DFT results

- V2RhGa (space group P4/mmm): PBEsol+SOC (remark: doubtful) mean Fermi velocity ⟨vF⟩ 2.963 10⁵ m/s
- Sr2RuGa (space group R3m, No. 160): hybrid DFT (HSE06) (remark: doubtful) mean Fermi velocity ⟨vF⟩ 3.261 10⁵ m/s
- AuInGa2 (space group P4/mmm, No. 123), on the lattice of AuInSn2: rSCAN (remark: doubtful) mean Fermi velocity ⟨vF⟩ 8.382 10⁵ m/s
- MgNbPt2 (space group P4/mmm, No. 123): LAK (remark: doubtful) mean Fermi velocity ⟨vF⟩ 5.934 10⁵ m/s
- Ni2CuIn (space group P4/mmm, No. 123): HSE12s (remark: doubtful) mean Fermi velocity ⟨vF⟩ 5.699 10⁵ m/s
- AgIn2Sb (space group Cm, No. 8): optB88-vdW (remark: doubtful) mean Fermi velocity ⟨vF⟩ 8.195 10⁵ m/s
- Ag2SiSn (space group P4/mmm, No. 123): SCAN+rVV10 (remark: doubtful) mean Fermi velocity ⟨vF⟩ 11.52 10⁵ m/s
- ZrAu2Ga (space group Fm-3m, No. 225): MS-PBEl (remark: doubtful) mean Fermi velocity ⟨vF⟩ 7.789 10⁵ m/s
- Sc2AgGa (space group P4/mmm, No. 123): DFT (PBEsol) (remark: doubtful) mean Fermi velocity ⟨vF⟩ 2.773 10⁵ m/s
- LaNi2Si (space group R-3m, No. 166): vdW-DF2 mean Fermi velocity ⟨vF⟩ 4.215 10⁵ m/s
- CaYPt2 (space group P4/mmm), +0.75% uniaxial strain along [001]: DFT-LDA (remark: doubtful) mean Fermi velocity ⟨vF⟩ 7.203 10⁵ m/s
- WNbMoAl (space group P4mm, No. 99): HSEsol (remark: doubtful) mean Fermi velocity ⟨vF⟩ 3.768 10⁵ m/s
- NiPt3 (space group Pmmm, No. 47), on the lattice of NiCu3: r2SCAN+rVV10 (remark: doubtful) mean Fermi velocity ⟨vF⟩ 3.752 10⁵ m/s
- InGaTe2 (space group P4/mmm, No. 123), at 3 GPa: r2SCAN+rVV10 (remark: doubtful) mean Fermi velocity ⟨vF⟩ 8.276 10⁵ m/s
- Ti3In (space group Pm-3m): hybrid DFT (HSE06) (remark: doubtful) mean Fermi velocity ⟨vF⟩ 3.112 10⁵ m/s
- TaAu2Cu (space group P4mm, No. 99): DFT (r2SCAN) (remark: doubtful) mean Fermi velocity ⟨vF⟩ 4.883 10⁵ m/s
- TiZn2Sb (space group P4/mmm, No. 123): MS-B86bl (remark: doubtful) mean Fermi velocity ⟨vF⟩ 4.728 10⁵ m/s
- HfAgGa2 (space group P4/mmm, No. 123): SCAN (remark: doubtful) mean Fermi velocity ⟨vF⟩ 7.546 10⁵ m/s
- CuP (space group Cmcm), on the lattice of RuP: rev-vdW-DF2 (remark: doubtful) mean Fermi velocity ⟨vF⟩ 7.057 10⁵ m/s
- Au2TiAl (space group P4/mmm, No. 123): r2SCAN+D3(BJ) (remark: doubtful) mean Fermi velocity ⟨vF⟩ 6.018 10⁵ m/s
- MgCuIn (space group I4mm): hybrid DFT (HSE06) (remark: doubtful) mean Fermi velocity ⟨vF⟩ 12.26 10⁵ m/s
- 1T-PdSe2 (space group P-3m1): DFT (PBEsol) (remark: doubtful) mean Fermi velocity ⟨vF⟩ 5.803 10⁵ m/s
- InAl (space group Cmcm, No. 63): DFT-LDA mean Fermi velocity ⟨vF⟩ 11.28 10⁵ m/s
- La2CuSi (space group Pmmm, No. 47): optB88-vdW (remark: doubtful) mean Fermi velocity ⟨vF⟩ 3.242 10⁵ m/s